Simulation summary

non-crystalline In–Ga–Zn oxide with [In]:[Ga]:[Zn] = 5:1:3, O atom (neighbours Ga at 1.87 Å (which has 4 O), Zn at 1.96 Å (4 O), Zn at 2.04 Å (5 O), Zn at 2.08 Å (4 O)), defect-free, melt-quenched sample 5
functional: HSE06 ΔSCF on r2SCAN geometries
remark: not checked against measurements; a learned potential made the glass
O 1s binding energy relative to the average for oxygen in the defect-free film: 0.73 eV

bixbyite In2O3 [Ia-3], interstitial N, charge +2, spin 1/2, about C1 symmetry, nucleus: In with 5 O at 2.11 to 2.16 Å, 3.28 Å from the atom with the most spin
functional: DFT-HSE06
indium-115 quadrupole coupling constant eQV_zz/h: 241 MHz
η: 0.29
site spin magnetisation (Voronoi-cell integration): 0.005 electrons
s-orbital spin population in the atom's PAW sphere: 0.002 electrons
spin-up minus spin-down p occupation in the atom's PAW sphere: 0.001 electrons
d-orbital spin population in the atom's PAW sphere: 0.001 electrons